- Y<sub>4</sub>GaGeTe<sub>2</sub> (space group P2/m): r2SCAN+rVV10 electrons per atom (filled shells, Ge 4s) 1.4, band centre from the Fermi level (filled shells, Ge 4s) -7.89 eV, electrons per atom (filled shells, Ge 4p) 3.2, band centre from the Fermi level (filled shells, Ge 4p) -1.45 eV, electrons per atom (filled shells, Te 5s) 1.6, band centre from the Fermi level (filled shells, Te 5s) -11.87 eV
- Li4Pt3Si (space group R32): DFT-r2SCAN electrons per atom (filled shells, Pt 5d) 9.2, band centre from the Fermi level (filled shells, Pt 5d) -3.36 eV, electrons per atom (filled shells, Si 3p) 2.9, band centre from the Fermi level (filled shells, Si 3p) -4.73 eV
- CaCo<sub>3</sub>As<sub>2</sub> (space group C2/m): DFT-r2SCAN electrons per atom (filled shells, Co 3d) 7.9, band centre from the Fermi level (filled shells, Co 3d) -2.29 eV, electrons per atom (filled shells, As 4s) 1.7, band centre from the Fermi level (filled shells, As 4s) -11.98 eV, electrons per atom (filled shells, As 4p) 4.1, band centre from the Fermi level (filled shells, As 4p) -4.19 eV
- Zr4In2CN (space group P-3m1): DFT-r2SCAN electrons per atom (filled shells, C 2p) 3.3, band centre from the Fermi level (filled shells, C 2p) -3.35 eV, electrons per atom (filled shells, N 2p) 4.0, band centre from the Fermi level (filled shells, N 2p) -5.48 eV
- AgAsS (space group Pnma): DFT-r2SCAN electrons per atom (filled shells, Ag 4d) 9.8, band centre from the valence band top (filled shells, Ag 4d) -4.19 eV, electrons per atom (filled shells, As 4s) 1.7, band centre from the valence band top (filled shells, As 4s) -11.71 eV, electrons per atom (filled shells, As 4p) 3.1, electrons per atom (filled shells, S 3p) 4.7
- C13H21NO2S2 (space group P21): r2SCAN+rVV10 electrons per atom (filled shells, C 2p) 2.9, band centre from the valence band top (filled shells, C 2p) -4.64 eV, electrons per atom (filled shells, H 1s) 0.7, band centre from the valence band top (filled shells, H 1s) -5.02 eV, electrons per atom (filled shells, O 2p) 4.8, band centre from the valence band top (filled shells, O 2p) -3.17 eV
- Y<sub>3</sub>Pt<sub>2</sub>Al<sub>9</sub> (space group Immm): DFT-r2SCAN electrons per atom (filled shells, Y 4d) 2.2, band centre from the Fermi level (filled shells, Y 4d) -2.21 eV, electrons per atom (filled shells, Pt 5d) 9.0, band centre from the Fermi level (filled shells, Pt 5d) -4.19 eV, electrons per atom (filled shells, Al 3p) 2.2, band centre from the Fermi level (filled shells, Al 3p) -3.30 eV
- Nb<sub>2</sub>W<sub>3</sub>Mo<sub>2</sub> (space group C2/m): DFT-r2SCAN electrons per atom (filled shells, Nb 4d) 4.2, band centre from the Fermi level (filled shells, Nb 4d) -2.43 eV, electrons per atom (filled shells, W 5d) 4.9, band centre from the Fermi level (filled shells, W 5d) -2.66 eV, electrons per atom (filled shells, Mo 4d) 5.2, band centre from the Fermi level (filled shells, Mo 4d) -2.46 eV
- SbCl3F6 (space group Cmce): r2SCAN+rVV10 electrons per atom (filled shells, F 2p) 5.6, band centre from the valence band top (filled shells, F 2p) -2.82 eV
- Ba2MnBr6 (space group P21/c): r2SCAN+U+rVV10 electrons per atom (filled shells, Ba 5p) 6.0, band centre from the valence band top (filled shells, Ba 5p) -11.76 eV, electrons per atom (filled shells, Mn 3d) 5.2, band centre from the valence band top (filled shells, Mn 3d) -3.12 eV, electrons per atom (filled shells, Br 4p) 5.7, band centre from the valence band top (filled shells, Br 4p) -1.80 eV
- NiCo<sub>2</sub>Mn<sub>3</sub>(PO<sub>4</sub>)<sub>6</sub> (space group P1): r2SCAN+U electrons per atom (filled shells, Ni 3d) 8.2, band centre from the valence band top (filled shells, Ni 3d) -1.66 eV, electrons per atom (filled shells, Co 3d) 7.1, band centre from the valence band top (filled shells, Co 3d) -2.77 eV, electrons per atom (filled shells, Mn 3d) 4.8, band centre from the valence band top (filled shells, Mn 3d) -4.86 eV
- Sr<sub>6</sub>RhZn (space group Amm2): DFT-r2SCAN electrons per atom (filled shells, Rh 4d) 9.1, band centre from the Fermi level (filled shells, Rh 4d) -1.87 eV, electrons per atom (filled shells, Zn 3d) 10, band centre from the Fermi level (filled shells, Zn 3d) -7.23 eV